DFT results

GGA-PBEsol gives rock-salt SnSe [Fm-3m] (-3% uniaxial strain along [111]) a lowest zone-centre optic mode frequency (negative when imaginary) of 34.33 cm-1.
HSE06 hybrid DFT gives Ge$_2$Si [Fm$\bar{3}$m] (remark: doubtful: it relaxed to a cell whose proportions differ from the given one's by over 8%) a lowest zone-centre optic mode frequency (negative when imaginary) of 126.8 cm-1.
r2SCAN meta-GGA predicts that Na$_6$OPo$_2$ [P$\bar{3}$m1] has a lowest zone-centre optic mode frequency (negative when imaginary) of 56.08 cm-1, a mean electronic dielectric constant ε$_∞$ of 5.121 and a polarization-averaged long-wavelength refractive index of 2.263.
HSE06 hybrid DFT gives ZnCdCs$_2$F$_6$ [Fm$\bar{3}$m] a lowest zone-centre optic mode frequency (negative when imaginary) of 81.14 cm-1.